CaLaP$_2$Pd$_2$ (#12); vdW-DF-C09; electronic DOS in a window of about ±0.4 eV centered on the Fermi energy: 0.307 states/eV per atom
Ti2Pd3Ag (P4/mmm), neutral He interstitial, 24-atom cell, from the pure elements; r2SCAN meta-GGA (remark: doubtful: it includes the strain energy of another functional's geometry); defect formation enthalpy ΔH$_f$: 3.5 eV
AuCMn$_2$ (#166), (11$\bar{2}$0)-oriented surface, thickness t = 4.3 Å; WC; magnetization M: 1.4 μ_B/atom
Mo$_2$S$_6$Ti (#8); r2SCAN+D3(BJ); electronic DOS in a window of about ±0.4 eV centered on the Fermi energy: 0.336 states/eV per atom
AuCu$_3$LiZr (#160); r2SCAN meta-GGA; electronic DOS in a window of about ±0.4 eV centered on the Fermi energy: 0.522 states/eV per atom
Ge$_2$InSr$_5$ (#69), lead on the indium site, site fraction 1/4; r2SCAN meta-GGA; substitution energy E$_{sub}$: -0.9 eV
La2PtAl (R3m), (11-20) surface, 6.8 Å film; HSE06 hybrid DFT (remark: doubtful: it includes the strain energy of another functional's geometry); surface energy γ: 1.1 J/m^2
Ca$_2$Ir$_2$O$_7$ (#141), sulfur on the oxygen site (next to 2 Ir), site fraction 1/28; SCAN+rVV10 (remark: doubtful: it includes the strain energy of another functional's geometry); substitution energy E$_{sub}$: 2.7 eV
MgPbS$_2$ (#12); mBEEF; hole effective mass (harmonic mean over directions): 0.745 m₀
Y2Sc3In2N7 (R3m), Lu substituting for Sc (site 3 of 3), 1 in 9; HSE06 hybrid DFT (remark: doubtful: it includes the strain energy of another functional's geometry); substitution energy E$_{sub}$: 0.3 eV
In$_3$Te$_8$Tl$_5$Zr$_2$ (#1); r2SCAN meta-GGA; average distance from In to its 4 nearest neighbors: 3.260 angstrom
corundum-type V2O3 (R-3c), Sn substituting for V, 1 in 16; r2SCAN+D3(BJ)-ATM; electronic DOS in a window of about ±0.4 eV centered on the Fermi energy: 0.428 states/eV per atom; spin polarization near the Fermi level: 99.50 %; net spin magnetisation per cell: 31 Bohr magnetons; largest on-site spin moment: 1.725 Bohr magnetons
AuBaSn (#187), (11$\bar{2}$0)-oriented surface, thickness t = 9.8 Å; HSE06 hybrid DFT; calculated band-gap energy: 0.0 eV
Ag$_7$Mn (#2); r2SCAN meta-GGA; volume per atom: 17 Å³ per atom
CuRh$_8$ (#139), (1 0 0)-oriented surface, thickness t = 8.0 Å; HSEsol (remark: doubtful: it includes the strain energy of another functional's geometry); surface energy γ: 2.6 J/m^2
CaAg2Ga2 (I4/mmm), Cd substituting for Ga, 1 in 18; r2SCAN meta-GGA; substitution energy E$_{sub}$: 0.5 eV
Rb2Li4Br5Cl (C2); r2SCAN meta-GGA; enthalpy of formation: -1.9 eV/atom
AgCa$_3$Mg$_2$ (#12), neutral interstitial boron atom, 36-site supercell; r2SCAN+SOC; electronic DOS in a window of about ±0.4 eV centered on the Fermi energy: 0.683 states/eV per atom
Ge$_3$O$_8$Sn$_5$ (#25), lead on the tin site (site 4 of 5), site fraction 1/10; DFT-LDA (remark: doubtful: it includes the strain energy of another functional's geometry); substitution energy E$_{sub}$: 0.4 eV
C$_2$OZr$_4$ (#2), nitrogen on the carbon site, site fraction 1/10; GGA-PBEsol; electronic DOS in a window of about ±0.4 eV centered on the Fermi energy: 0.349 states/eV per atom
CN (Pnnm); r2SCAN meta-GGA; volume per atom: 6 Å³ per atom
Se$_3$SrZr (#62); r2SCAN meta-GGA; enthalpy of formation: -1.9 eV/atom
Ca$_2$MgO$_3$ (#164), phosphorus on the oxygen site (next to 3 Ca and 3 Mg), site fraction 1/12; DD-r2SCANH; calculated energy gap between occupied and unoccupied states: 2.526 eV; net spin magnetisation per cell: 1 Bohr magnetons; largest on-site spin moment: 0.341 Bohr magnetons
Mo2SeTe3 (P1), Cl substituting for Se (site 1 of 2), 1 in 4; r2SCAN+rVV10; net spin magnetisation per cell: 1 Bohr magnetons; largest on-site spin moment: 0.592 Bohr magnetons
Pt5GeP (P4/mmm); HSEsol; volume per atom: 15 Å³ per atom
BaO$_6$Ru$_2$ (#55); SCAN+rVV10 (remark: doubtful: it includes the strain energy of another functional's geometry); enthalpy of formation: -1.7 eV/atom
KO$_2$Tl (#166), hydrogen on the oxygen site, site fraction 1/26; r2SCAN meta-GGA; substitution energy E$_{sub}$: 3.2 eV
cobaltite (AsCoS); PBEsol+U; calculated band-gap energy: 0.9 eV [lab value: band gap = 0.5 eV (cobaltite)]
beta-Ba$_2$O$_4$Ti; HSE06 hybrid DFT; lattice constant a: 6.165 angstrom; b-axis lattice constant: 7.671 angstrom; c lattice constant: 11.87 angstrom; β angle of the conventional unit cell: 117.4 degrees
La2Se3 (P21/m), (001) surface, 8.4 Å film; GGA-PBEsol; surface energy γ: 0.9 J/m^2
Hf$_2$InN (#166), carbon on the nitrogen site, site fraction 1/7; r2SCAN meta-GGA; substitution energy E$_{sub}$: 0.9 eV
Al$_2$In$_2$PSb$_3$ (#35); MACE-MPA-0 (machine-learned potential); G$_H$: 22.85 GPa; VRH Young's modulus: 59.71 GPa; highest Γ-point phonon frequency of the simulation cell: 351.1 1/cm; polycrystalline Poisson's ratio ν (Hill average): 0.307; Vickers hardness H$_V$ from an empirical formula: 3.450 GPa; polycrystalline longitudinal elastic wave velocity v$_l$: 4.180 km/s